Calculated properties

r²SCAN gives an O atom (bonded to 4 In; 2.96 Å from the defect) at an O vacancy (charge +2; the missing O was bonded to 3 In; nearest metals In at 2.5 Å, In at 2.6 Å, In at 2.9 Å, Ga at 3.1 Å and In at 3.2 Å) in amorphous InGaO_x (In/Ga = 3/1) (remark: such values missed their lab check; a learned potential made the glass; includes a lasting rearrangement of the glass) a ¹⁷O NMR quadrupolar coupling parameter C_Q of -3.57 MHz and a quadrupolar asymmetry parameter ηQ of 0.43.

rev-vdW-DF2 predicts that the reaction ZrF* → Zr* + F* on Si-terminated ZrSi2(021) (axes c < a < b) has a length of the breaking Zr-F bond in the transition state of 2.95 Å, a ν‡ (magnitude of the imaginary frequency, fixed slab) of 92 cm-1, a net atomic Bader charges summed over the adsorbate in the transition state of 0.13 e and a zero-point energy correction to the forward activation energy of -0.01 eV.